First-principles data

HSE06 gives the (110) surface of CdF2 (P42/mnm) (18.1 Å film) a surface energy of 0.42 J/m².
optB86b-vdW gives AlSnS2 (I4/mcm) a density of states within about 0.2 eV of the Fermi level of 0.323 states/eV per atom.
r2SCAN0 predicts that C_N (site 3 of 3) in Mg2AlTaN4 (Pmn21) (1 in 16) (remark: doubtful) has a calculated widest gap near the Fermi level of 2.733 eV.
PET-MAD-S 1.6 (machine-learned potential) predicts that Nb_Si in A15 trimolybdenum silicide (Pm-3n) (1 in 8) has a substitution energy of 1.93 eV.
AM05 predicts that As_Se in a sheet of Ga4TeSeS2 (1 in 4) (remark: doubtful) has an ionization potential of 5.10 eV.
PET-MAD-S 1.6 (machine-learned potential) predicts that W_Sc (9-fold site) in Sc6Ru5Sn (C2/m) (1 in 12) has a substitution energy of 1.04 eV.
PBEsol gives Hg_Ga in Sc5Pt4Ga (P4/mmm) (1 in 4) a substitution energy of 0.34 eV.
HSE06 predicts that Ag_Cu in SrCu2O3 (Cmmm) (1 in 12) has a substitution energy of 1.36 eV.
PBEsol predicts that H_i (q = 0) in KLuO2 (P63/mmc) (32-atom cell, from the pure elements) has a defect formation energy of 2.74 eV.
PBEsol gives Al substituting for Co (site 1 of 3) in RhCo7 (P-6m2) (1 in 21) a lattice constant a of 5.004 Å, a lattice constant c of 4.039 Å, a mean distance from the doped site to its 12 nearest neighbours of 2.528 Å and a change in volume per atom of 0.607 %.
r2SCAN predicts that SrPdGa2 (11-20) (R-3m) (4.3 Å film) has a surface energy of 0.90 J/m².
PET-MAD-S 1.6+D3(BJ) (machine-learned potential) gives In7GaSe8 (R3m) a volume of 28.6 Å³ per atom.
WC gives Sc_V (q = 0) in ScV4Al8 (I4/mmm) (26-atom cell, from the pure elements) (remark: doubtful: it includes the strain energy of another functional's geometry) a defect formation energy of 0.81 eV.
r2SCAN gives Ca_Mg (q = 0) (14-fold site) in CaMg6Cu6 (P6/mmm) (39-atom cell) a mean outward shift of the defect site's first shell of neighbours of 0.087 Å and a largest shift of a host atom of 0.450 Å.
r2SCAN gives Au substituting for Pt (4-fold site) in La2CoPt3Ge4 (C222) (1 in 9) a density of states within about 0.4 eV of the Fermi level of 0.479 states/eV per atom, a spin polarisation near the Fermi level of -8.44 %, a net spin moment of the cell of 4.557 μB and a largest spin moment on one atom of 1.645 μB.
PBEsol gives UCoAl (10-10) (P-62m) (5.6 Å film) a surface energy of 2.11 J/m².